Simulation summary

| Formula | System | Method | Remark | Result |
|---|---|---|---|---|
| Si at a Σ = 11 (113)[1-10] symmetric tilt GB in body-centred cubic W | one impurity atom per 1.00 nm² | RPBE | the same calculation in r2SCAN missed its lab check | segregation energy from a substitutional site in bulk W (negative if bound) (most stable site) -1.71 eV |
| gas-phase ion-pair formation e⁻ + SiMe3(tBu) → SiMe2(tBu)⁺ + CH3⁻ + e⁻ | - | CCSD(T)//ωB97X-D3(BJ) | not checked against measurements | thermochemical threshold energy at 0 K 9.99 eV |
| substrate-free (001) film of beta-Ga2O3 (C2/m) made up of 6 cationic layers | clean surfaces, biaxial strain ε = -2%, indices of the 12.2 × 3.0 × 5.8 Å bulk cell | r²SCAN+rVV10 | not checked against measurements; the k-mesh can miss a band edge | ionisation energy (mean of both faces) 8.43 eV; electron affinity (mean of both faces) 6.46 eV; computed band gap (counting any surface states) 1.97 eV |
| the reaction SiH3Cl* → SiH3* + Cl* on Co/Si-terminated CoSi(100) precovered with 8.5 Cl per nm² | 1.17 nm² cell | RPBE//rev-vdW-DF2 | the saddle has no imaginary mode on a rigid slab; the layer rearranges into a higher form than its reference, and a lower one may exist | energy of the transition state relative to the gas-phase reactant 4.83 eV |